Relaxed structures from a DFT study of the reaction Zr-O + HBr → Zr-Br + H-O of one molecule with one Zr-O bond in amorphous Zr2Al2O7

They can include metastable forms, forms that only their symmetry keeps from distorting, and reference structures, such as a clean host or a free molecule. Many lattices were held, and may come from another functional. Learned potentials proposed many of the starting structures, and made any amorphous part.

A cell of the film after the reaction (20 Al, 1 Br, 1 H, 70 O and 20 Zr atoms), relaxed in r2SCAN+rVV10:
112
Lattice="10.6867 0.0143 -0.0203 0.0135 10.9245 -0.0034 -0.0197 -0.003 10.4677" pbc="T T T"
O 8.56 0.541 0.062
O 5.723 2.603 0.122
Br 9.85 8.916 0.076
O 7.823 4.202 0.279
Zr 2.793 7.63 0.261
O 7.217 7.819 0.422
O 5.903 10.47 0.395
O 0.374 0.978 0.548
O 1.933 5.597 0.748
O 9.553 6.112 0.733
Al 9.555 4.286 0.995
O 2.939 3.077 1.354
O 5.192 4.698 1.473
Zr 5.64 6.694 1.51
O 1.874 10.203 1.504
O 7.821 9.798 1.817
Zr 6.813 3.248 1.893
O 1.507 7.62 1.916
O 4.209 8.178 1.884
Zr 9.153 0.674 1.955
Zr 8.691 7.741 2.043
Zr 2.042 1.37 2.086
O 8.974 2.854 2.066
Al 6.312 10.704 2.114
O 7.143 1.271 2.324
O 0.031 4.435 2.41
Al 0.954 5.97 2.443
O 7.401 6.207 2.437
Al 0.994 9.128 2.565
O 10.044 9.577 2.8
O 3.783 0.416 2.859
Zr 3.8 4.232 2.984
O 0.208 1.482 3.081
O 5.242 2.695 3.176
O 4.77 6.091 3.441
O 10.25 6.948 3.352
Al 10.27 3.138 3.526
Zr 3.834 9.356 3.493
O 5.874 9.895 3.606
H 9.42 9.98 3.637
O 2.147 5.388 3.714
O 2.592 2.543 3.797
O 7.237 4.235 3.809
O 7.891 7.967 4.008
O 1.811 9.321 4.077
Al 7.319 6.015 4.212
O 8.602 10.69 4.233
Zr 4.131 1.535 4.656
O 9.078 2.464 4.845
Al 7.246 9.53 4.793
Al 6.354 3.227 4.934
O 0.325 3.918 5.104
Al 4.519 6.586 5.102
O 4.653 3.76 5.182
Zr 9.748 7.607 5.241
O 4.194 8.287 5.151
Al 9.486 0.819 5.344
O 6.138 1.52 5.442
O 3.476 10.659 5.409
Al 1.678 5.18 5.472
O 8.617 5.898 5.611
O 6.195 6.35 5.584
O 0.604 0.66 5.654
Al 1.619 10.035 5.692
O 0.694 6.559 5.969
O 3.365 5.74 6.098
O 0.053 9.193 6.143
O 8.215 8.76 6.238
O 6.113 9.857 6.209
Zr 9.244 3.976 6.291
O 7.167 3.874 6.388
O 3.273 2.056 6.504
Al 4.262 9.5 6.695
O 8.626 0.354 6.779
Zr 1.323 2.168 6.844
Al 7.049 5.664 7.003
O 1.837 4.165 7.14
O 2.447 9.229 7.106
Zr 3.96 3.895 7.159
Zr 6.56 0.822 7.345
Al 6.775 8.6 7.444
O 10.123 2.719 7.51
Al 9.323 9.709 7.463
Zr 1.186 7.648 7.723
O 5.025 8.114 7.663
O 5.426 2.522 7.91
O 9.819 7.969 7.944
O 5.497 5.216 8.013
O 7.337 7.058 8.087
O 4.869 10.797 8.079
O 8.374 4.863 8.16
Al 4.547 6.674 8.514
O 7.846 1.994 8.604
O 7.534 9.777 8.593
O 10.459 10.645 8.557
O 1.418 1.486 8.67
O 0.208 5.888 8.672
O 2.756 6.511 8.68
Zr 6.783 3.562 9.039
O 3.366 3.748 9.213
Zr 9.036 6.559 9.219
Zr 9.876 1.584 9.281
Zr 1.505 4.625 9.539
O 1.34 8.475 9.549
Zr 1.585 10.577 9.823
Al 4.539 10.692 9.795
O 3.418 9.415 9.921
O 10.544 3.548 10.144
O 4.656 6.776 10.237
O 3.355 0.982 10.384
Al 3.956 2.659 10.444
Al 7.511 9.734 10.421

A cell of the film after the reaction (20 Al, 1 Br, 1 H, 70 O and 20 Zr atoms), relaxed in r2SCAN+rVV10:
112
Lattice="10.9056 -0.0565 -0.1702 -0.058 10.5838 0.0321 -0.1712 0.032 10.5591" pbc="T T T"
Al 7.316 2.629 -0.09
O 9.083 2.734 -0.126
Al 10.316 10.377 -0.085
Zr 4.169 7.127 0.017
Al 2.251 9.382 0.132
Zr 9.984 5.385 0.328
O 6.18 3.828 0.582
O 0.696 4.003 0.632
O 4.043 9.184 0.652
O 8.883 7.165 0.887
O 9.051 10.407 1.138
Al 6.275 5.465 1.242
Zr 6.914 10.21 1.221
O 2.398 7.114 1.279
Zr 10.524 2.5 1.367
Zr 4.871 2.205 1.526
Zr 2.165 5.081 1.644
O 7.396 1.79 1.69
O 4.787 6.193 1.912
O 3.188 1.127 1.962
O 6.517 8.372 1.962
O 2.028 9.557 2.02
O 9.34 4.044 2.09
O 3.504 3.658 2.171
O 5.416 0.283 2.327
O 0.269 0.774 2.367
O 0.252 6.009 2.401
Al 3.815 9.902 2.427
Zr 1.16 7.92 2.676
O 7.144 5.941 2.768
Zr 8.386 7.772 2.763
Al 9.654 10.488 2.879
O 10.276 8.781 3.041
O 5.678 3.156 3.216
O 0.833 3.253 3.152
Al 5.528 7.287 3.164
O 7.997 9.897 3.32
Zr 1.898 1.291 3.517
O 4.158 8.395 3.513
Zr 7.524 2.376 3.624
O 2.701 5.639 3.652
O 9.439 1.482 3.83
Zr 10.362 4.574 3.811
Zr 4.091 4.125 4.125
O 9.283 6.557 4.243
O 3.231 10.539 4.309
O 6.86 7.793 4.409
O 8.363 4.033 4.547
O 3.102 2.464 4.659
O 1.54 7.979 4.685
O 5.359 5.722 4.818
O 6.6 1.131 4.876
Zr 7.469 5.775 5.061
Al 2.316 6.36 5.206
Al 3.553 8.959 5.175
O 0.786 0.659 5.331
O 0.588 5.803 5.334
Zr 7.093 9.745 5.269
Al 10.32 1.709 5.416
Zr 4.48 1.23 5.709
O -0.038 3.45 5.7
Zr 10.639 7.65 5.73
O 9.054 8.916 5.812
O 5.116 9.739 5.771
O 5.113 3.246 5.88
O 3.606 7.33 6.087
O 2.841 4.926 6.217
O 9.057 1.478 6.574
O 2.522 9.375 6.682
O 9.044 6.073 6.772
O 6.887 4.681 6.861
Zr 4.667 5.537 6.919
Al 1.423 0.119 6.99
Zr 0.699 4.676 7.203
O 3.07 1.18 7.251
Br 6.536 7.382 7.332
O 7.457 10.046 7.29
Al 6.059 3.085 7.431
O 0.69 6.807 7.525
H 9.033 6.806 7.509
O 5.57 1.359 7.574
O 0.101 9.315 7.556
Al 9.172 9.481 7.617
Al 3.248 8.209 7.816
O 0.54 1.482 7.875
Al 8.303 4.716 8.005
O 9.956 3.999 8.08
O 4.78 4.033 8.338
Zr 9.515 1.964 8.433
Al 6.304 9.499 8.418
O 4 6.672 8.476
O 4.567 9.396 8.527
O 7.444 3.017 8.585
O 1.817 3.64 8.588
O 9.164 7.939 8.612
O 9.275 0.034 8.98
Zr 4.189 0.777 8.969
Al 0.323 7.89 9.056
Al 1.56 1.9 9.321
O 2.23 8.188 9.315
Al 3.375 3.992 9.354
O 2.272 0.231 9.531
O 8.253 5.608 9.51
Al 7.751 7.371 9.896
O 7.006 9.104 9.956
O 3.378 2.398 10.119
O 0.174 6.417 10.056
O 5.867 1.209 10.307
O 0.144 1.509 10.388
O 6.083 6.656 10.432
O 3.17 5.236 10.503
O 0.278 9.092 10.545

A cell of the film after the gas was taken out (20 Al, 70 O and 20 Zr atoms), relaxed in r2SCAN+rVV10:
110
Lattice="10.9056 -0.0565 -0.1702 -0.058 10.5838 0.0321 -0.1712 0.032 10.5591" pbc="T T T"
Al 2.358 9.462 0.133
O 6.235 6.323 0.23
Zr 4.346 7.144 0.326
O 6.179 3.762 0.478
Zr 9.987 5.469 0.476
O 0.648 3.964 0.596
O 4.086 9.17 0.738
O 8.853 7.224 0.929
O 9.06 10.37 1.042
Zr 10.454 2.454 1.253
Zr 6.879 10.161 1.271
O 2.495 7.079 1.377
Zr 4.91 2.228 1.47
Zr 2.133 5.075 1.596
Al 6.233 5.143 1.635
O 7.344 1.787 1.712
O 3.184 1.13 1.876
O 9.317 4.029 2.028
O 2.034 9.533 2.015
O 3.503 3.69 2.123
O 4.791 6.077 2.225
O 6.437 8.333 2.172
O 0.31 0.819 2.301
O 5.387 0.319 2.352
O 0.273 6.02 2.444
Al 3.788 9.937 2.483
Zr 8.407 7.793 2.844
Zr 1.26 7.91 2.818
Al 9.701 10.466 2.762
O 7.25 5.939 2.925
O 10.335 8.773 2.904
O 5.869 3.614 2.958
O 0.849 3.307 3.073
O 8.065 9.874 3.307
Zr 1.94 1.462 3.397
Al 5.505 7.311 3.411
Zr 7.534 2.462 3.58
O 4.061 8.403 3.583
O 9.43 1.521 3.68
O 2.629 5.686 3.705
Zr 10.416 4.55 3.817
Zr 4.18 4.342 4.056
O 3.205 0.036 4.266
O 9.351 6.585 4.259
O 3.305 2.573 4.511
O 8.456 4.023 4.581
O 6.909 7.832 4.632
O 6.604 1.162 4.735
O 1.55 7.995 4.826
O 5.363 5.965 4.874
Zr 7.588 5.777 5.101
O 0.802 0.764 5.172
Al 3.401 9.043 5.194
Al 10.246 1.673 5.29
Al 2.285 6.384 5.331
Zr 7.094 9.797 5.326
O 0.61 5.706 5.391
Zr 4.624 1.349 5.577
O 0.015 3.355 5.646
O 5.429 3.413 5.639
O 5.038 9.826 5.674
O 9.045 8.927 5.908
Zr 10.466 7.382 6.033
O 3.033 4.984 6.216
O 3.57 7.462 6.244
O 8.955 1.417 6.427
Al 1.681 0.486 6.695
O 9.129 5.934 6.671
O 2.36 9.482 6.783
Zr 4.786 5.826 6.925
O 6.835 5.103 7.003
O 3.178 1.366 7.089
Zr 0.786 4.493 7.211
Al 6.095 3.337 7.325
O 7.1 9.769 7.329
O 5.638 1.625 7.421
O 1.028 6.503 7.617
Al 8.759 9.062 7.74
O 0.531 1.348 7.756
O 10.396 8.295 7.876
Al 3.407 8.455 7.851
Al 8.429 4.867 8.016
O 10.012 3.884 8.054
O 4.744 4.21 8.208
Zr 9.399 1.843 8.306
O 7.5 3.151 8.437
O 4.906 7.278 8.396
O 7.721 7.72 8.442
O 4.617 9.644 8.416
Al 6.185 8.761 8.492
O 1.909 3.46 8.652
Zr 4.423 0.939 8.858
O 9.135 10.424 8.872
Al 0.716 7.655 9.138
Al 1.484 1.766 9.228
O 2.484 8.116 9.344
Al 3.462 3.997 9.368
O 2.472 0.33 9.546
O 8.344 5.527 9.643
Al 7.495 7.152 10.122
O 3.734 2.481 10.173
O 0.304 6.372 10.218
O 6.605 8.909 10.226
O 5.991 1.156 10.26
O 0.081 1.406 10.256
O 8.845 2.491 10.331
Al 10.121 10.282 10.328
Al 7.121 2.623 10.372
O 3.217 5.361 10.392
O 0.433 9.101 10.408
